DFT results

Within r²SCAN on HSE06 geometries, a defect pair of a substitutional F impurity at the O site and a substitutional N impurity at the O site in α-aluminum oxide (R-3c) (charge +1, spin 1/2, about C1 symmetry, nucleus: Al with 5 O at 1.82 to 2.03 Å and 1 N at 2.10 Å, 2.1 Å from the atom with the most spin) is found to have a quadrupole coupling eQVzz/h of ²⁷Al of 3.36 MHz and a net spin on the atom (in its Voronoi cell) of 0.017 electrons. A substitutional Li impurity at the Al site in aluminum nitride (charge -1, spin 1/2, about C3v symmetry, nucleus: Al with 4 N at 1.82 to 1.92 Å, 3.77 Å from the atom with the most spin, mean of 6 alike) was studied in HSE06 hybrid DFT, where its quadrupole coupling eQVzz/h of ²⁷Al equals -6.95 MHz, its field-gradient asymmetry η equals 0.38 and its net spin on the atom (in its Voronoi cell) equals -0.001 electrons.